Calculated properties

RPBE on r2SCAN geometries run on Os in P6_3/mmc, no. 194, 1/3[2-1-10](0001) slip (remark: not checked against measurements) finished: unstable stacking fault energy γ_usf with in-plane relaxation also allowed = 1221 mJ/m²
RPBE run on interstitial F at the C54-TiSi2(001)/Ti-terminated TiN(111) coincidence interface, 1 solute per 1.38 nm², 7:19 surface-cell coincidence, twist 4.2°, TiN strain -3.1% and -3.6%, axes set so that a < b < c (remark: the same calculation in r2SCAN missed its lab check; an idealized interface, with no sites tried inside the TiN; the host has moments that may be an artifact; the interface was relaxed in a higher electronic state; the conductor would break within itself first) finished: Rice-Wang strengthening energy per solute atom (positive = strengthening, negative = embrittling), solute remaining on the TiSi2 surface = -2.08 eV
RPBE ΔSCF on r2SCAN+rVV10 geometries run on pristine NiAl (110) facet, surface Al atom (bonded to 6 Ni and 2 Al, and to N of the adsorbate; 0.3 Å above the adsorbate-free surface's top heavy atom; one of 2 alike) beside intact adsorbed SiMe2(NMe2)2, adsorption density 1.08 nm⁻² (remark: its lab check passed, but had no case like this; its calibration, in a metal, may not carry over) finished: EB(Al 2p3/2) (EF = 0, calibrated to one experimental line) = 72.74 eV
r2SCAN-D4//ωB97X-D3(BJ) run on the gas-phase ion-pair formation e⁻ + AlH(NHtBu) → Al(NHtBu)⁺ + H⁻ + e⁻ (remark: not checked against measurements) finished: thermochemical threshold Eth(0 K) = 8.85 eV
rev-vdW-DF2//r2SCAN+rVV10 run on NiCl2(10-14), reaction Ni(hfac)* + Cl* + Hhfac(g) → Ni(hfac)2* + HCl(g) at a top Ni atom (originally bonded to 5 Cl), 1.44 nm² cell (remark: not checked against measurements; crowded by its periodic images) finished: ΔE_uptake of the ligand = 0.34 eV
DFT-r2SCAN run on InGaZnO4 in the amorphous phase, Ga atom (bonded to 4 O; 3.89 Å from the defect) at interstitial H (charge +1; as a hydroxyl; nearest metals Zn at 2.3 Å, Zn at 2.3 Å, Zn at 2.5 Å, In at 2.6 Å and Ga at 2.9 Å) (remark: not checked against measurements; a learned potential made the glass; without the cell's charged background, about 0.2 eV higher per unit of positive charge; with the core hole its sign may differ) finished: initial-state chemical shift of the Ga 1s binding energy from its mean in the defect-free film = 0.27 eV, Ga 1s binding energy shift in the initial-state approximation, relative to the same atom without the defect = 0.13 eV
scalar-relativistic CCSD(T) run on isolated system of one neutral molybdenum atom and one neutral rhenium atom, lowest electronic state found, relative to the separated-atom limit (remark: not checked against measurements; lacks spin-orbit coupling, which matters here) finished: energy relative to the separated atoms at R = 1.8 Å = -1.643 eV, energy relative to the separated atoms at R = 2 Å = -2.641 eV
harmonic transition-state theory on rev-vdW-DF2 run on SiHN(CH3)2* → SiN(CH3)2* + H* on the Si-terminated tetragonal MoSi2(112) surface (remark: this method missed its lab check on barriers; a lower path, on which other bonds change too, may exist; the barrier may be too low, as DFT didn't follow the whole path) finished: log10 kb (s⁻¹ per site, unit coverages) at 300 °C = 6.5